amorphous Hf50Sr50 oxide
functional: r2SCAN
remark: a learned potential made the glass
static dielectric constant ε_0: 14.8

a-Sb41Te47S12
functional: r2SCAN
remark: a learned potential made the glass
static dielectric constant ε_0: 39.0

a-Ge34Sb9Te36S21
functional: r2SCAN with HSE06's shift
remark: a learned potential made the glass
n(1550 nm): 4.003

a-Ge31Ga11Se50S8
functional: r2SCAN with HSE06's shift
remark: a learned potential made the glass; this method failed a lab check: Tauc gap, between like materials
theoretical optical gap E_opt from Tauc extrapolation: 1.44 eV

Co78Hf13B9 metallic glass
functional: r2SCAN
remark: a learned potential made the glass
density: 9.991 g/cm^3
average coordination number Z: 12.2
bond length (mean): 2.542 angstrom
formation energy per atom (E_form): -0.0308 eV atom⁻¹

amorphous 69.1SiO2-24.5BaO-6.4Na2O (mol%)
functional: r2SCAN+rVV10
remark: a learned potential made the glass
density: 3.208 g/cm^3
elastic modulus: 48.2 GPa
average cation CN: 4.87
bond length (mean): 2.120 angstrom
formation energy per atom (E_form): -3.01 eV atom⁻¹

amorphous 51.4In2O3·28.8Ga2O3·19.8ZnO
functional: r2SCAN
remark: a learned potential made the glass
static dielectric constant ε_0: 14.3

amorphous 61Al2O3-39B2O3 (mol%)
functional: r2SCAN
remark: a learned potential made the glass
static dielectric constant ε_0: 6.43

a-Ge40Te37Se23
functional: r2SCAN with HSE06's shift
remark: a learned potential made the glass
n(1550 nm): 4.023

amorphous 46Al2O3-36.5ZrO2-17.5SiO2 (mol%)
functional: r2SCAN+rVV10
remark: a learned potential made the glass
density: 3.708 g/cm^3
elastic modulus: 133 GPa
average cation CN: 4.94
bond length (mean): 1.897 angstrom
formation energy per atom (E_form): -3.29 eV atom⁻¹

a-Si71C29 (2.184 g/cm3)
functional: r2SCAN
remark: a learned potential made the glass
static dielectric constant ε_0: 15.8

a-Ge35Sb15Se50
functional: r2SCAN with HSE06's shift
remark: a learned potential made the glass
n(1550 nm): 3.836

a-Al0.58La0.42O0.644N0.571
functional: r2SCAN with HSE06's shift
remark: a learned potential made the glass
theoretical optical gap E_opt from Tauc extrapolation: 3.52 eV
n(633 nm): 2.143

amorphous Ge40As13S31Te16
functional: r2SCAN with HSE06's shift
remark: a learned potential made the glass; this method failed a lab check: Tauc gap, between like materials
theoretical optical gap E_opt from Tauc extrapolation: 0.679 eV

Ta51Ni49 metallic glass
functional: r2SCAN
remark: a learned potential made the glass
density: 13.91 g/cm^3
average coordination number Z: 12.3
bond length (mean): 2.741 angstrom
formation energy per atom (E_form): -0.0950 eV atom⁻¹

a-Si0.68Al0.32O1.205N0.423
functional: r2SCAN with HSE06's shift
remark: a learned potential made the glass
theoretical optical gap E_opt from Tauc extrapolation: 5.85 eV
n(633 nm): 1.701

Fe74Co14B12 metallic glass
functional: r2SCAN
remark: a learned potential made the glass
density: 7.635 g/cm^3
average coordination number Z: 12.4
bond length (mean): 2.513 angstrom
formation energy per atom (E_form): 0.0473 eV atom⁻¹

Co57B26Al17 metallic glass
functional: r2SCAN
remark: a learned potential made the glass
density: 6.960 g/cm^3
average coordination number Z: 12.0
bond length (mean): 2.403 angstrom
formation energy per atom (E_form): -0.116 eV atom⁻¹

a-As12Ge11Se77
functional: r2SCAN+rVV10
remark: a learned potential made the glass
density: 4.287 g/cm^3
elastic modulus: 13.7 GPa
average coordination number Z: 2.34
bond length (mean): 2.389 angstrom
formation energy per atom (E_form): -0.0481 eV atom⁻¹

amorphous 85.7SnO2·9.1Ga2O3·5.1In2O3
functional: r2SCAN
remark: a learned potential made the glass
static dielectric constant ε_0: 13.2

a-Si0.59B0.41O1.514N0.187
functional: r2SCAN with HSE06's shift
remark: a learned potential made the glass
theoretical optical gap E_opt from Tauc extrapolation: 6.51 eV
n(633 nm): 1.510

amorphous 62.2Al2O3-18La2O3-19.8MgO (mol%)
functional: r2SCAN
remark: a learned potential made the glass
static dielectric constant ε_0: 12.6

amorphous C56Si38N6 at 2.334 g/cm³
functional: r2SCAN+rVV10
remark: a learned potential made the glass
elastic modulus: 187 GPa
bond length (mean): 1.819 angstrom
formation energy per atom (E_form): 0.345 eV atom⁻¹
pressure: -4.3 GPa

amorphous 78.7HfO2-12.4Y2O3-9SrO (mol%)
functional: r2SCAN+rVV10
remark: a learned potential made the glass
density: 8.178 g/cm^3
elastic modulus: 121 GPa
average cation CN: 6.46
bond length (mean): 2.196 angstrom
formation energy per atom (E_form): -3.75 eV atom⁻¹